Computed values

reaction RuCp2* → Ru(Cp)* + (Cp)* on Ru(0001) precovered with 7.5 H per nm², lateral cell area: 1.59 nm² / rev-vdW-DF2 (remark: this method missed its lab check on clean surfaces' barriers; DFT didn't follow the whole path) / activation energy (Ea) relative to the adsorbed reactant state: 1.43 eV / transition-state energy referenced to the vapor-phase reactant: 0.38 eV
strontium-doped wurtzite ZnO (25% of cation sites), fully relaxed, single Zn₃₆Sr₁₂O₄₈ SQS / HSE06 (remark: this method missed its lab check) / calculated VBM–CBM gap (counting any defect levels): 2.98 eV
Rh ad-cluster of 4 atoms on a freestanding MoS₂ sheet one layer thick, lacking one in 16 of its top S atoms, most stable flat-lying geometry / r2SCAN+rVV10 / shortest Rh-Rh distance in the cluster: 2.47 Å / shortest distance to a surface S atom: 2.19 Å / Bader net charge on the supported cluster (positive = electron-deficient): 0.29 e / μ_spin(cluster), Hirshfeld: 1.4 μ_B / metal–support adhesion energy of the whole cluster, with the free cluster held in its adsorbed shape (positive if bound): 8.87 eV
Pt(111) whose terrace holds 3.7 Cl atoms per nm², etch step *PtCl3 + *Cl → PtCl4(g) (the Pt is an adatom, and takes Cl from the terrace), A = 1.07 nm² per surface cell / transition-state theory on RPBE//r2SCAN+rVV10 (remark: not checked against measurements; a higher saddle may lie on the way; its electronic state is in doubt; the products lie above the transition state) / lg(k/s⁻¹) for passage over the barrier at 25 °C: 4.7 / lg(k/s⁻¹) for passage over the barrier at 250 °C: 8.1 / lg(k/s⁻¹) for passage over the barrier at 600 °C: 10.0
the gas-phase protolysis WCl5 + CH3OH → W(CH3O)Cl4 + HCl / ωB97X-D3(BJ) / W–Cl bond distance (reacting bond, first reactant): 2.30 Å / Mayer bond order in reactant 1 of the W–Cl bond involved in the reaction: 1.10 / Hirshfeld charge of W in the first reactant: 0.51 e / length of the reacting H–O bond in the second reactant: 0.96 Å / second-reactant Mayer bond order for the H–O bond that undergoes reaction: 0.98
c-In₂O₃, point defect Fe_In, charge +1, spin 2, on the In site with 6 O at a mean 2.19 Å, about C2 symmetry, nucleus: In with 6 O at 2.12 to 2.29 Å, 3.33 Å from the atom with the most spin, mean of 2 alike / HSE06 / net unpaired spin inside the atomic Voronoi polyhedron: 0.005 electrons / net s-electron spin within the atom's projector augmented-wave sphere: 0.003 electrons / Np↑ − Np↓ in the atom's PAW sphere: 0.004 electrons
amorphous InGaZnO4 with 6.9 OH per nm², Cl atom (in Cl3HOTa; bonded to Ta) of the adsorbed product of the step O-TaCl4* + H2O → O-TaCl3(OH)* + HCl (earlier: TaCl5 binds at O-H and loses Cl as HCl), coverage 0.86 per nm² / PBEsol ΔSCF on r2SCAN+rVV10 geometries (remark: not checked against measurements; one small patch, and a learned potential made the glass; the surface is metastable, as it has a lower form; the product may have lower forms) / Cl 2p3/2 XPS chemical shift from gas-phase TaCl₅ (reference averaged over its chemically distinct Cl atoms bonded to Ta): -1.99 eV
two-atom system of uncharged Mg and Ga in free space, minimum-energy electronic state among those found / scalar-relativistic r2SCAN / energy of the highest occupied orbital at an internuclear distance of 1.1 Å: -5.13 eV / energy of the highest occupied orbital at an internuclear distance of 1.2 Å: -5.14 eV / energy of the highest occupied orbital at an internuclear distance of 1.3 Å: -5.15 eV / energy of the highest occupied orbital at an internuclear distance of 1.4 Å: -5.02 eV / energy of the highest occupied orbital at an internuclear distance of 1.5 Å: -4.83 eV / energy of the highest occupied orbital at an internuclear distance of 1.6 Å: -4.65 eV
elementary step *SiI₃OC(CH₃)(CHC(CH₃)(O)) → *acac + *SiI₃ over IrSi(011) (Si-terminated, cell with b < a < c), acac: acetylacetonate / harmonic transition-state theory on rev-vdW-DF2 (remark: this method missed its lab check on barriers; a lower, chelated state may have been missed; only an estimate, as no saddle converged; further bonds break past the saddle) / log10 kf(200 °C) in s⁻¹: 4.2 / log10 kf(300 °C) in s⁻¹: 5.6 / log10 kf(400 °C) in s⁻¹: 6.6
Cu₂O(100) with 5.6 bridging OH/nm² (model of native copper oxide), reaction C6H11O* + H2O → C6H12O + OH* at a full inhibitor layer of 3-hexyne (bound by hexyne + H* → C6H11*; 2.8 per nm²), surface cell area 1.43 nm², p = 10 Pa / transition-state theory on rev-vdW-DF2//r2SCAN+rVV10 (remark: r2SCAN+rVV10 missed its lab check on layers' densities and losses; the adsorbed and transition states count from slightly different forms of the surface; the reference surface relaxed to a lower form) / common logarithm of the net per-site reaction rate in s⁻¹ at 150 °C, competition from other reactions ignored: -4.9 / common logarithm of the net per-site reaction rate in s⁻¹ at 250 °C, competition from other reactions ignored: -3.9 / common logarithm of the net per-site reaction rate in s⁻¹ at 350 °C, competition from other reactions ignored: -3.1 / common logarithm of the net per-site reaction rate in s⁻¹ at 450 °C, competition from other reactions ignored: -2.6
hydroxylated (1̄11) surface of monoclinic ZrO₂, with 4.5 bridging OH groups per nm², reaction MoCp2H2 → MoH(C5H5)2* + H* (MoCp2H2 = bis(cyclopentadienyl)dihydridomolybdenum), slab cell with a surface area of 1.33 nm² / rev-vdW-DF2//r2SCAN+rVV10 (remark: not checked against measurements) / ΔE, separated reactants → adsorbed products, annealed surface: 0.07 eV
the aqueous cleavage of the Ge-Si bond of Ge(SiH3)2F-SiH3 (a cluster model of SiGe) by OH⁻, 3 further explicit waters, etchant at 1 mol/L, associative path / LC-ωPBE-D3(BJ)/SMD//B3LYP-D4 (remark: this method missed its lab check; ωB97M-V's barriers for Ge and SiGe are far above those from measured etch rates) / activation free energy at 25 °C (largest rise from the reactants or any earlier minimum): 141.4 kJ mol⁻¹ / log10 of the per-bond transition state theory rate in s⁻¹ at 25 °C in 1 M etchant: -12.0
Ta(NH₂)Cl₃* + H* → Ta(NH₂)Cl₂* + HCl* on the N-terminated ε-TaN(101̄1) surface / harmonic transition-state theory on r2SCAN+rVV10//rev-vdW-DF2 (remark: the same calculation in rev-vdW-DF2 missed its lab check on barriers; the saddle is mainly another motion than the bond's breaking; a reactant or product has no intact minimum) / log10 of the forward rate coefficient in s⁻¹ per surface site at 200 °C, for unit coverages of the reactants: -22.4 / log10 of the forward rate coefficient in s⁻¹ per surface site at 300 °C, for unit coverages of the reactants: -16.3 / log10 of the forward rate coefficient in s⁻¹ per surface site at 400 °C, for unit coverages of the reactants: -11.9
LiPd₂Sn (space group Fm3̄m) / RPBE + Boltzmann transport with electron-phonon scattering (remark: the same calculation in r2SCAN missed its lab check; the lattice has imaginary phonons at 295 K in one or more functionals) / phonon-limited electrical resistivity at 295 K: 10.2 uOhm cm / carrier mean free path of the electrons at 295 K, as the ρλ product over the electron-phonon resistivity: 8.46 nm
Ir (space group Fm-3m), in tension along [111], other stresses relaxed / PBEsol / true stress at 1% elongation: 6.60 GPa / true stress at 2.5% elongation: 15.6 GPa / true stress at 5% elongation: 28.3 GPa / true stress at 7.5% elongation: 38.3 GPa
the reaction Al(CH3CH(CH2)CH3)(Cp)* → Al(Cp)* + CH3CH(CH2)CH3* on Al/Ni-terminated NiAl(110) / harmonic transition-state theory on RPBE//rev-vdW-DF2 / log10 kf(200 °C) in s⁻¹: 7.4 / log10 kf(300 °C) in s⁻¹: 8.2 / log10 kf(400 °C) in s⁻¹: 8.8 / log10(k_rev/s⁻¹) at 300 °C, per site at unit coverages: 6.4